Calculated properties

At the DFT-HSE06 level, a neutral missing Au atom in BaMgAu₂Ga in I4̄m2, No. 119 (25-atom cell) shows an average DOS within approximately ±0.4 eV of the Fermi level of 0.452 states/eV per atom. At the DFT-HSE06 level, a neutral missing Zr atom (next to 4 P) in Zr₄GeP₂ in P2₁/m, No. 11 (28-atom cell, from the pure elements) (remark: doubtful: it includes the strain energy of another functional's geometry) shows a defect formation energy of 3.42 eV. At the DFT-r2SCAN level, Hf₂CrRh (1 1 0) in P4/mmm, No. 123 (4.5 Å film) shows an average DOS within approximately ±0.2 eV of the Fermi level of 0.750 states/eV per atom, a spin polarisation in the vicinity of the Fermi level of -34.78 % and a maximum spin magnetic moment on a single atom of 3.227 Bohr magnetons. At the HISS level, Nb₃TeCl₇ in P3̄m1, No. 164 shows a calculated bandgap energy of 1.98 eV. At the DFT-PBEsol level, V₄MoMn₅ in P4/mmm, No. 123 shows a volume of 11.7 Å3/atom. According to GAM, Cs2ZnSnTe4 in I-42m has a volume of 43.3 Å3/atom. At the r²SCAN+SOC level, Mo substituting for W (next to 4 Ta and 4 W) in Ta2W5 in R-3m (1 in 20) (remark: doubtful: it includes the strain energy of another functional's geometry) shows a substitution energy of -0.11 eV. At the DFT-PBEsol level, AuSbTe₂ in Cmmm, No. 65 shows an average DOS within approximately ±0.4 eV of the Fermi level of 0.474 states/eV per atom.